tetragonal SrTiO$_3$, platinum incorporated on the titanium sublattice (Pt$_{Ti}$), charge -1, spin 1/2, about C1 symmetry, nucleus: Ti with 6 O at 1.79 to 2.03 Å, 3.93 Å from the atom with the most spin
functional: r2SCAN on HSE06 geometries
remark: some of the distortion may be the host's own
site spin magnetisation (Voronoi-cell integration): 0.057 electrons

amorphous indium-zinc oxide (1:1 In:Zn), O atom (bonded to 4 In; 2.75 Å from the defect) at an O vacancy holding one H (charge +1; as H on metal; the missing O was bonded to 3 In and 1 Zn; nearest metals Zn at 1.8 Å, In at 2.2 Å, In at 2.3 Å, In at 2.8 Å and In at 2.9 Å)
functional: HSE06 on r2SCAN geometries
remark: such values missed their lab check; a learned potential made the glass
¹⁷O NMR quadrupolar coupling parameter C_Q: -2.56 MHz

clean GaP(110) surface, neutral As atom on P's site, A = 1.25 nm² per surface cell
functional: HSE06-D3(BJ)//r2SCAN+rVV10
remark: r2SCAN+rVV10 missed its lab check
ΔE$_{seg}$(L6→L1, the top layer), negative for favourable segregation: -0.24 eV
ΔE$_{seg}$ from layer 6 to layer 2, negative when the atom prefers layer 2: 0.00 eV
total-energy difference E$_{3rd}$ layer − E$_{6th}$ layer: -0.03 eV
energy of the atom in the fourth layer relative to the sixth layer: 0.00 eV

Mo(110)/m-HfO$_2$(010)/Mo(110) stack with 5.6 extra O atoms per nm², N on O's site (1.7 Å into the monoclinic HfO2(010) from the electrode's outer plane; nearest its centre are N at 0.0 Å, Mo at 1.9 Å and Hf at 2.1 Å) in a stack
functional: PBEsol on r2SCAN geometries
remark: atoms' shifts narrowly missed their lab check; one small model of the interface
initial-state Mo 3d binding energy shift due to the defect, for a single atom 1.9 Å from the defect centre: -0.03 eV
initial-state Hf 4f binding energy shift due to the defect, for a single atom 2.1 Å from the defect centre: -0.20 eV
initial-state Hf 4f binding energy shift due to the defect, for a single atom 2.2 Å from the defect centre: -0.09 eV
initial-state Mo 3d binding energy shift due to the defect, for a single atom 2.5 Å from the defect centre: 0.10 eV
defect-induced ΔE$_B$(O 1s) (initial state, averaged over 2 atoms 2.6 Å from the defect center): 0.03 eV
initial-state O 1s binding energy shift due to the defect, for a single atom 2.8 Å from the defect centre: 0.02 eV

amorphous In-Ga oxide (In:Ga = 2:1), O atom (bonded to 3 In; 3.79 Å from the defect) at interstitial H (charge -1; as H on metal; nearest metals Ga at 1.7 Å, In at 1.9 Å, In at 2.9 Å, In at 3.2 Å and Ga at 3.6 Å)
functional: DFT-r2SCAN
remark: such values missed their lab check; a learned potential made the glass; usually not the lowest form at this charge
¹⁷O NMR quadrupolar coupling parameter C_Q: 5.75 MHz
electric-field-gradient (EFG) asymmetry η: 0.05

ordered Ga$_{0.25}$Al$_{0.75}$P (P-43m), hydrogen incorporated on the phosphorus sublattice (H$_{P}$), ordered alloy
functional: DD-RSH-CAM
remark: a charge may not be stable
(0/-) defect level above the top of the valence band: 2.25 eV
(0/-) defect level below the bottom of the conduction band: 0.20 eV
(-/2-) defect level above the top of the valence band: 2.29 eV
(-/2-) defect level below the bottom of the conduction band: 0.16 eV

TaN (Fm-3m), suspended 0.65 nm diameter [111]-oriented nanowire, 24 atoms/cell, cell formula Ta$_{12}$N$_{12}$
functional: DFT-r2SCAN
remark: this method missed its lab check on elements' work functions; partly reconstructed from the ideal cut; magnetic here, unlike the bulk, perhaps spuriously; counted from a Fermi level inside its gap
electron work function: 3.42 eV

InGaZnO4 (R3m) with Ge on 4% of the Ga sites (4.9×10²⁰ cm⁻³), crystal with Ga and Zn in separate layers, periodic array of neutral dopants, at the undoped r2SCAN lattice, no spin-orbit coupling
functional: TASK on r2SCAN geometries
remark: not checked against measurements
cell volume times rms matrix element of the dopant potential between conduction states separated by 0.50 Å⁻¹ and lying 0.80 eV from the band edge: 120 eV Å³

substrate-free HfO$_2$ film with a thickness of 2 cation layers, cut parallel to the (001) plane of the polar Pca21 crystal, c as the polar axis, uptake of 2 H$_2$O per surface in a 26 Å² cell
functional: PBEsol on r2SCAN+rVV10 geometries
remark: not checked against measurements; it may have no barrier to the lower form; sensitive to the arrangement of H; only metastable
vacuum level difference between the polar faces (positive minus negative): -0.32 eV

silicon (001) (clean, 2x1 reconstruction), band of the Si-B stretch of BH2 bonded to Si and Sn (one mode per cell) at the reacting site after the step BH3(g) → BH2* + H* (at the two atoms of one dimer (bare Si and bare Sn)), in-plane cell area of 2.4 nm²
functional: rev-vdW-DF2
remark: the product may have lower forms
band position (harmonic approximation): 494 cm⁻¹

VN (P-6m2), vacancy-assisted calcium migration, on the V sublattice, in a pair with one V vacancy
functional: optB86b-vdW on r2SCAN geometries
remark: not checked against measurements; a structure wasn't relaxed in its final electronic state
impurity–vacancy binding energy (positive if attractive): 0.84 eV

reduced-density amorphous InGaZnO$_4$ (ρ = 5.53 g cm⁻³), O atom (bonded to 1 In and 2 Ga; to 1 In, 2 Ga and 1 Zn without the defect; 3.14 Å from the defect) at an O vacancy (charge 0; the missing O was bonded to 2 In and 2 Ga; nearest metals Ga at 1.8 Å, In at 1.9 Å, Ga at 2.4 Å, In at 2.6 Å and Ga at 3.4 Å)
functional: DFT-r2SCAN
remark: such values missed their lab check; a learned potential made the glass
¹⁷O NMR quadrupolar coupling parameter C_Q: 4.74 MHz
electric-field-gradient (EFG) asymmetry η: 0.36

bare Ir(111), band of the Hf-Cl stretch of Cl bonded to Hf (2 modes per cell) at the reacting site after the step HfCl4 → HfCl3* + Cl*, 1.0 nm² cell
functional: r2SCAN+rVV10
remark: the product may have lower forms
mean bond distance of the stretching bonds: 2.333 Å
Cartesian force constant of the bonded pair projected onto the bond axis: 13.0 eV/Å²

Ga at the coincidence interface of Cu(111) with bcc Ta(110), one solute atom per 0.78 nm², matched at 14:10 surface cells, rotated by 10.2°, Ta strained by 3.1% and -2.7%
functional: DFT-PBEsol
remark: the same calculation in r2SCAN missed its lab check; an idealized interface, with no sites tried inside the Ta; the conductor would break within itself first
change in Griffith work of interfacial separation per solute atom (Rice-Wang, negative if embrittling), solute on the copper fracture surface: -0.31 eV

W(CO)$_6$ adsorbed on fluorinated bixbyite In$_2$O$_3$(111) with 3.4 bridging F per nm², undissociated, 0.56 molecules/nm²
functional: r2SCAN+rVV10
slab deformation energy: 0.03 eV
energy cost of distorting the adsorbate from its free geometry to its adsorbed geometry: 0.05 eV
interaction energy of the deformed adsorbate and surface: -0.80 eV
adsorption energy contribution from nonlocal vdW correlation: -0.46 eV

one Cd atom on free-standing monolayer 1T-HfS2 with one S vacancy in the upper face, where it lands from below
functional: r2SCAN+rVV10
net Bader charge of Cd: 0.06 e
Cd magnetic moment (Hirshfeld): 0.00 Bohr magnetons
total magnetisation: 0.0 Bohr magnetons
distance of closest approach between Cd and S atoms: 3.61 Å

amorphous In-Ga-Zn oxide (In:Ga:Zn = 5:1:6), O atom (bonded to 2 In and 2 Zn; 3.53 Å from the defect) at an O vacancy holding two H (charge +2; as one H on metal and a hydroxyl; the missing O was bonded to 4 Zn; nearest metals Zn at 1.9 Å, Zn at 1.9 Å, Zn at 2.0 Å, Zn at 2.0 Å and Ga at 3.6 Å)
functional: HSE06 on r2SCAN geometries
remark: such values missed their lab check; a learned potential made the glass
¹⁷O NMR quadrupolar coupling parameter C_Q: -2.08 MHz

elementary step *CH$_3$CH$_2$OH → *CH$_3$CH$_2$O + *H on Ru(0001) in the presence of 1.9 adsorbed MeCp per nm², in-plane cell area 1.59 nm²
functional: harmonic transition-state theory on optB88-vdW//rev-vdW-DF2
remark: the same calculation in rev-vdW-DF2 missed its lab check on clean surfaces' barriers
log₁₀ of the forward rate constant k$_f$ (s⁻¹) at 200 °C: 9.0
log₁₀ of the forward rate constant k$_f$ (s⁻¹) at 300 °C: 9.7
log₁₀ of the forward rate constant k$_f$ (s⁻¹) at 400 °C: 10.2
lg(k$_{rev}$/s⁻¹) at 300 °C, site-normalised, unit coverages: 2.5

wurtzite AlN, beryllium incorporated on the aluminum sublattice next to a nitrogen vacancy defect (Be$_{Al}$–Vac$_{N}$), charge -1, spin 1/2, about Cs symmetry, nucleus: Al with 4 N at 1.86 to 1.91 Å, 5.86 Å from the atom with the most spin, mean of 2 alike
functional: DFT-HSE06
remark: the isotropic part lacks core polarization
smallest-magnitude principal value of the ²⁷Al hyperfine tensor: 14.5 MHz
intermediate-magnitude principal value of the ²⁷Al hyperfine tensor: 14.7 MHz
largest-magnitude principal value of the ²⁷Al hyperfine tensor: 18.8 MHz

amorphous gallium-zinc oxide (5:1 Ga:Zn), O atom (bonded to 3 Ga at 1.87 to 1.89 Å), quenched, defect-free, sample ID 7
functional: r2SCAN with semicore states
remark: such values missed their lab check; a learned potential made the glass
¹⁷O NMR quadrupolar coupling parameter C_Q: 5.87 MHz

monoclinic ZrO$_2$, chlorine incorporated on the oxygen sublattice next to fluorine at an interstitial site (Cl$_{O}$–F$_{i}$), energetically preferred configuration in each charge state
functional: DFT-r2SCAN
remark: the supercell may bias an open shell's anisotropy; not checked against measurements
linear strain dependence of the formation energy under in-plane biaxial tension on (001), defect charge -1, Fermi level pinned at the valence band edge: -163 meV/%
dE_f/dε (uniaxial stress ∥ [100], tensile ε > 0, q = -1, E$_F$ = E$_{VBM}$): -57 meV/%

amorphous indium-zinc oxide (1:2 In:Zn), Zn atom (bonded to 4 O; 3.34 Å from the defect) at interstitial H (charge -1; as H on metal; nearest metals In at 1.8 Å, Zn at 1.9 Å, Zn at 2.1 Å, In at 2.9 Å and In at 2.9 Å)
functional: HSE06 on r2SCAN geometries
remark: such values missed their lab check; a learned potential made the glass; usually not the lowest form at this charge; the sign means little, as η is near 1
⁶⁷Zn NMR quadrupolar coupling parameter C_Q: 13.7 MHz

c-BAs, Cu on B's site, in its lowest form at each charge
functional: DD-r2SCAN
remark: the spin is unsure; not checked against measurements
defect relaxation volume for q = 0: 11.2 Å3
lower bound over defect orientations of the formation energy change per unit tensile biaxial strain in the (001) plane, defect charge 0: -196 meV/%
largest (most positive or least negative) strain derivative of the formation energy among defect orientations, (001) biaxial tension, q = 0: -136 meV/%
rate of change of the formation energy with uniaxial-stress tensile strain along [110], q = 0, lowest value over orientations: -145 meV/%
strain sensitivity of the defect formation energy under [110] uniaxial tensile stress, signed maximum over orientations (q = 0): -49 meV/%

gaseous HiPr-fmd, name: N,N'-diisopropylformamidine
functional: G0W0@ωB97X-D3(BJ)//ωB97X-D3(BJ)
ionisation energy of occupied level 13, counted from the highest, degenerate levels grouped: 16.5 eV
ionisation energy of occupied level 14, counted from the highest, degenerate levels grouped: 17.1 eV
ionisation energy of occupied level 15, counted from the highest, degenerate levels grouped: 18.3 eV
ionisation energy of occupied level 16, counted from the highest, degenerate levels grouped: 19.7 eV